Calculated properties

1. gas-phase ion-pair formation e⁻ + Si(NMe2)3(OH) → Si(NMe2)2(OH)⁻ + NMe2⁺ (rearranged) + e⁻: ωB97M-V//ωB97X-D3(BJ) (remark: not checked against measurements) minimum energy thermochemically required for the reaction at 0 K 8.91 eV
2. gas-phase dissociative electron attachment e⁻ + AsMe2(OSiMe3) → AsMe2 + OSiMe3⁻: CCSD(T)//ωB97X-D3(BJ) (remark: not checked against measurements) minimum energy thermochemically required for the reaction at 0 K 0.82 eV
3. gas-phase dissociative electron attachment e⁻ + YEt2(OH) → YEt(OH)⁻ + C2H5: B2GP-PLYP-D3(BJ)//ωB97X-D3(BJ) (remark: not checked against measurements) minimum energy thermochemically required for the reaction at 0 K 1.79 eV
4. gas-phase ion-pair dissociation e⁻ + WFCl5 → WFCl4⁺ + Cl⁻ + e⁻: CCSD(T)//ωB97X-D3(BJ) (remark: not checked against measurements; some of this molecule's thresholds have a large triples correction) minimum energy thermochemically required for the reaction at 0 K 7.31 eV
5. gas-phase dissociative ionization e⁻ + PtCl2(tmeda) → PtCl2 + tmeda⁺ + 2 e⁻, tmeda: tetramethylethylenediamine: ωB97M-V//ωB97X-D3(BJ) (remark: not checked against measurements) minimum energy thermochemically required for the reaction at 0 K 10.60 eV
6. the gas-phase dissociative electron attachment e⁻ + Co(CF3)(CO)4 → Co(CF3)(CO)3⁻ + CO: r2SCAN-D4//ωB97X-D3(BJ) (remark: not checked against measurements; the double hybrid and the other functionals disagree) minimum energy thermochemically required for the reaction at 0 K -0.88 eV
7. gas-phase dissociative ionization e⁻ + BH2(NMe2) → BH2 + NMe2⁺ (rearranged) + 2 e⁻: B2GP-PLYP-D3(BJ)//ωB97X-D3(BJ) (remark: not checked against measurements) minimum energy thermochemically required for the reaction at 0 K 11.33 eV
8. gas-phase dissociative ionization e⁻ + TiCl2(NEtMe) → TiCl(NEtMe)⁺ + Cl + 2 e⁻: CCSD(T)//ωB97X-D3(BJ) (remark: not checked against measurements) minimum energy thermochemically required for the reaction at 0 K 11.23 eV
9. gas-phase ion-pair formation e⁻ + Pt(CO)2(PMe3) → Pt(CO)2⁻ + PMe3⁺ + e⁻: B2GP-PLYP-D3(BJ)//ωB97X-D3(BJ) (remark: not checked against measurements) minimum energy thermochemically required for the reaction at 0 K 8.36 eV
10. the gas-phase dissociative electron attachment e⁻ + FeCpMe(CO)2 → FeCp(CO)2 + CH3⁻: r2SCAN-D4//ωB97X-D3(BJ) (remark: not checked against measurements) minimum energy thermochemically required for the reaction at 0 K 1.87 eV
11. gas-phase dissociative electron attachment e⁻ + B(NH2)(NHtBu)2 → B(NH2)(NHtBu) + NHtBu⁻: B2GP-PLYP-D3(BJ)//ωB97X-D3(BJ) (remark: not checked against measurements) minimum energy thermochemically required for the reaction at 0 K 4.18 eV
12. gas-phase dissociative ionization e⁻ + WO2H(OiPr) → W(O)H(OiPr) + O⁺ + 2 e⁻: CCSD(T)//ωB97X-D3(BJ) (remark: not checked against measurements; a large triples correction) minimum energy thermochemically required for the reaction at 0 K 20.98 eV
13. gas-phase ion-pair formation e⁻ + Ni(CO)(PH3) → Ni(PH3)⁻ (as loosely held pieces) + CO⁺ + e⁻: B2GP-PLYP-D3(BJ)//ωB97X-D3(BJ) (remark: not checked against measurements; the double hybrid and the other functionals disagree) minimum energy thermochemically required for the reaction at 0 K 17.34 eV
14. the gas-phase ion-pair formation e⁻ + TaCl3(OMe) → TaCl3⁻ + OCH3⁺ (rearranged) + e⁻: CCSD(T)//ωB97X-D3(BJ) (remark: not checked against measurements; a ground state's spin is unsure) minimum energy thermochemically required for the reaction at 0 K 10.36 eV
15. the gas-phase dissociative electron attachment e⁻ + BCl2(hmds) → BCl(hmds)⁻ (rearranged) + Cl, hmds: bis(trimethylsilyl)amido: PBE0-D3(BJ)//ωB97X-D3(BJ) (remark: not checked against measurements) minimum energy thermochemically required for the reaction at 0 K 2.77 eV
16. gas-phase dissociative electron attachment e⁻ + Sb(OH)(OiPr)2 → Sb(OiPr)2⁻ + OH: ωB97M-V//ωB97X-D3(BJ) (remark: not checked against measurements) minimum energy thermochemically required for the reaction at 0 K 2.53 eV
17. gas-phase dissociative ionization e⁻ + AsMe2(OtBu) → AsMe(OtBu)⁺ + CH3 + 2 e⁻: PBE0-D3(BJ)//ωB97X-D3(BJ) (remark: not checked against measurements) minimum energy thermochemically required for the reaction at 0 K 9.65 eV
18. gas-phase dissociative electron attachment e⁻ + SeH(NEt2) → SeH⁻ + NEt2: ωB97M-V//ωB97X-D3(BJ) (remark: not checked against measurements) minimum energy thermochemically required for the reaction at 0 K -0.13 eV
19. gas-phase dissociative ionization e⁻ + MgCp(NEt2) → Mg(NEt2) + Cp⁺ + 2 e⁻: B2GP-PLYP-D3(BJ)//ωB97X-D3(BJ) (remark: not checked against measurements) minimum energy thermochemically required for the reaction at 0 K 11.83 eV
20. the gas-phase dissociative electron attachment e⁻ + Mn(iPr-amd)2 → Mn(iPr-amd) + iPr-amd⁻, iPr-amd: N,N'-diisopropylacetamidinato: ωB97M-V//ωB97X-D3(BJ) (remark: not checked against measurements) minimum energy thermochemically required for the reaction at 0 K 2.31 eV
21. gas-phase dissociative electron attachment e⁻ + Fe(chd)(CO)3 → Fe(CO)3⁻ + chd, chd: 1,3-cyclohexadiene: r2SCAN-D4//ωB97X-D3(BJ) (remark: not checked against measurements; the double hybrid and the other functionals disagree; a ground state's spin is unsure) minimum energy thermochemically required for the reaction at 0 K 0.83 eV
22. the gas-phase ion-pair formation e⁻ + BMe2Ph → BMePh⁺ + CH3⁻ + e⁻: ωB97M-V//ωB97X-D3(BJ) (remark: not checked against measurements) minimum energy thermochemically required for the reaction at 0 K 10.05 eV
23. gas-phase dissociative electron attachment e⁻ + Sc(OH)(OiPr)2 → Sc(OiPr)2⁻ + OH: ωB97M-V//ωB97X-D3(BJ) (remark: not checked against measurements) minimum energy thermochemically required for the reaction at 0 K 4.70 eV
24. gas-phase dissociative ionization e⁻ + ZrF3(NMe2) → ZrF3 + NMe2⁺ (rearranged) + 2 e⁻: B2GP-PLYP-D3(BJ)//ωB97X-D3(BJ) (remark: not checked against measurements) minimum energy thermochemically required for the reaction at 0 K 9.69 eV
25. gas-phase dissociative ionization e⁻ + BCl3(NMe3) → BCl3 + NMe3⁺ + 2 e⁻: CCSD(T)//ωB97X-D3(BJ) (remark: not checked against measurements) minimum energy thermochemically required for the reaction at 0 K 9.24 eV
26. gas-phase ion-pair formation e⁻ + LaPhCl2 → LaCl2⁺ + Ph⁻ + e⁻: PBE0-D3(BJ)//ωB97X-D3(BJ) (remark: not checked against measurements) minimum energy thermochemically required for the reaction at 0 K 8.29 eV
27. the gas-phase dissociative electron attachment e⁻ + Pd(OH)(hfac) → Pd(OH) + hfac⁻, hfac: hexafluoroacetylacetonato: PBE0-D3(BJ)//ωB97X-D3(BJ) (remark: not checked against measurements) minimum energy thermochemically required for the reaction at 0 K -0.97 eV
28. gas-phase dissociative ionization e⁻ + Hf(OMe)4(py) → Hf(OMe)3(py) + OCH3⁺ (rearranged) + 2 e⁻, py: pyridine: r2SCAN-D4//ωB97X-D3(BJ) (remark: not checked against measurements) minimum energy thermochemically required for the reaction at 0 K 11.47 eV
29. gas-phase dissociative ionization e⁻ + SiEt(NMe2)2 → SiEt(NMe2) + NMe2⁺ (rearranged) + 2 e⁻: ωB97M-V//ωB97X-D3(BJ) (remark: not checked against measurements) minimum energy thermochemically required for the reaction at 0 K 7.89 eV
30. the gas-phase ion-pair formation e⁻ + YEt2(NH2) → YEt2⁺ + NH2⁻ + e⁻: CCSD(T)//ωB97X-D3(BJ) (remark: not checked against measurements) minimum energy thermochemically required for the reaction at 0 K 8.76 eV
31. the gas-phase dissociative ionization e⁻ + CrO2H(NMe2) → Cr(O)H(NMe2)⁺ + O + 2 e⁻: r2SCAN-D4//ωB97X-D3(BJ) (remark: not checked against measurements; the double hybrid and the other functionals disagree) minimum energy thermochemically required for the reaction at 0 K 13.75 eV
32. gas-phase dissociative ionization e⁻ + TeMe(OtBu) → TeMe⁺ + OtBu + 2 e⁻: PBE0-D3(BJ)//ωB97X-D3(BJ) (remark: not checked against measurements) minimum energy thermochemically required for the reaction at 0 K 10.41 eV